First-principles data

compound	symmetry	theory	remark	net magnetic moment μ [Bohr magnetons per atom]
Th2Co15Cu2	R-3m, #166	DFT-r2SCAN	-	1.26
NaMnVO4	Cmcm, #63	r2SCAN+U	-	0.00
Na6Fe4O9	P-1	DFT-r2SCAN	-	0.00
Na3BeICl4	P4/nmm	DFT-PBE	-	0.00
Ac2O2S	I4/mmm, #139	DFT-r2SCAN	-	0.00
NaMnCrO4	P2_1/m, #11	r2SCAN+rVV10	-	0.00
Cs2KCd3P3	P4/nmm, #129	DFT-r2SCAN	-	0.00
CsPS3	R3, #146	r2SCAN+rVV10	-	0.00
BaYCuTe2S	Cmcm, #63	DFT-r2SCAN	-	0.00
BaZnAl	Imm2, #44	DFT-r2SCAN	-	0.00
Ca2EuSiO5	P4mm, #99	DFT-r2SCAN	-	0.78
RbTi2O3N	P-1, #2	r2SCAN+rVV10	-	0.00
Tl2TeBr6	Fm-3m, #225	r2SCAN+rVV10	-	0.00
Pb2Mn2O5	Pnma, #62	r2SCAN+U	-	0.00
NiFeOF3	P-1	r2SCAN+rVV10	-	0.50
LiLaAl2B6	I4/mmm, #139	DFT-PBE	-	0.00
MgCrF4	Cc, #9	r2SCAN+U	-	0.00
Ba6Co5NbO17	R3m	r2SCAN+U	the magnetic order is undecided	0.34
PtICl	Pc, #7	r2SCAN+rVV10	-	0.00
ErV2B6	P6/mmm, #191	DFT-PBE	4f moments left out	0.00
Na2ZnPo2	Ibam	r2SCAN+rVV10	-	0.00
LiCuFeF6	Pc, #7	r2SCAN+U	-	0.44
half-Heusler ZrIrSb	-	DFT-r2SCAN	-	0.00
Tl3BiCl6	P4_2/mmc, #131	DFT-PBE	-	0.00
YNiB	P6_3/mmc, #194	DFT-PBE	-	0.00
NaTlHg2F6	R3, #146	r2SCAN+rVV10	-	0.00
NaVMoO6	Cm, #8	r2SCAN+U	-	0.00
copper(I) iodide (CuI)	C2/m, #12	vdW-DF-cx	-	0.00
Rb2(N3)I	P4/mbm	rev-vdW-DF2	-	0.00
Al3O4F	R-3	r2SCAN+rVV10	-	0.00
radium bromide (RaBr2)	Pnma, #62	DFT-PBE	-	0.00
ZrBe	Cmcm, #63	DFT-PBE	-	0.00